Crystal; Space group; System; Theory; Remark; Electron affinity [eV]
Sr2Mn2O5(110) surface; Pbam; MnO termination above Sr, from the bulk band edges; DFT-HSE06; -; 1.85
low-temperature La2WO6(001) surface; -; O termination above O and 2 O, from the bulk band edges; DFT-HSE06; -; 1.78
CaCrO3; Pnma; (010) surface, ending in CaO over O, from the bulk band edges; r2SCAN+U; -; 2.89
Pb3SnTe4(110) surface; P4/mmm; Pb3SnTe4 termination above Pb3SnTe4, from the bulk band edges; DFT-HSE06; -; 3.62
Nd3Au3Bi4(100) surface; I-43d; half a layer of Nd2Au2 termination above 2 Bi, from the bulk band edges; DFT-HSE06; 4f levels left out; 3.47
CaGe4O9(20-1) surface; C2; O termination above Ge, from the bulk band edges; DFT-HSE06; -; 3.97
Ba2BiScO6; Fm-3m; (100) surface, ending in Ba2O2 over BiScO4, from the bulk band edges; DFT-r2SCAN; -; 1.79
Ba2DyNbO6(111) surface; Fm-3m; half a layer of Dy termination above BaO3, from the bulk band edges; DFT-r2SCAN; 4f levels left out; -0.33
BaGe7P12(11-20) surface; R-3; Ge termination above P, from the bulk band edges; DFT-r2SCAN; -; 3.66
ZnTa2O6(110) surface; Imm2; half a layer of O termination above O and Ta, from the bulk band edges; DFT-HSE06; -; 3.89
BaO3; Aea2; (011) surface, ending in half a plane of Ba over half a plane of O and O, from the bulk band edges; DFT-HSE06; -; -0.25
La3BiO3(100) surface; C2/m; O termination above La2Bi, from the bulk band edges; DFT-r2SCAN; -; 1.68
Ba3ZnO4(10-14) surface; R-3c; Ba termination above O, from the bulk band edges; DFT-HSE06; -; -0.36
LaCrSe3(100) surface; Pnma; Se termination above La, from the bulk band edges; DFT-HSE06; -; 4.70
RuSi2; Cmce; (001) surface, ending in 2 Si over 2 Ru, from the bulk band edges; DFT-r2SCAN; -; 3.80
HgCdTe2; Pmn21; (010) surface, ending in CdTe over CdTe, from the bulk band edges; DFT-HSE06; -; 4.81